Calculated properties

Compound  Symmetry  Case  Functional  Remark  Result
C2H8NNaO6P2  P-1, #2  conduction electrons  r²SCAN + spin-orbit coupling  -  Seebeck coefficient at 300 K (doping 1e+21 per cm³) -23 μV/K
In2TeSe2  C2/m, #12  positive charge carriers (holes)  r²SCAN + spin-orbit coupling  The undoped crystal's own electrons and holes change the coefficient by 10 μV/K or more up to 10¹⁸ per cm³ at 600 K and up to 10¹⁹ at 900 K, and the second set's often at heavier doping and lower temperature too. Those values, of which some even have their sign reversed, hang on the gap, and on giving electrons and holes the same relaxation time. r2SCAN usually makes a gap too narrow. HSE06 gives these bands a gap of 0.91 eV  Seebeck coefficient at 300 K (doping 1e+21 per cm³) -3 μV/K
Ge3As2Te6  R3m, #160  conduction electrons  HSE06 + spin-orbit coupling  -  Seebeck coefficient at 300 K (doping 1e+18 per cm³) 46 μV/K; Seebeck coefficient at 300 K (doping 1e+19 per cm³) 45 μV/K; Seebeck coefficient at 300 K (doping 1e+20 per cm³) 19 μV/K; Seebeck coefficient at 300 K (doping 1e+21 per cm³) -16 μV/K
Sb4Se3  R-3m, #166  positive charge carriers (holes)  r²SCAN + spin-orbit coupling  The undoped crystal's own electrons and holes change the coefficient by 10 μV/K or more up to 10²⁰ per cm³ at 300 K, up to 10²⁰ at 600 K and up to 10²⁰ at 900 K, and the second set's often at heavier doping and lower temperature too. Those values, of which some even have their sign reversed, hang on the overlap, and on giving electrons and holes the same relaxation time. r2SCAN can close a real gap. HSE06 gives these bands no gap  Seebeck coefficient at 300 K (doping 1e+21 per cm³) -1 μV/K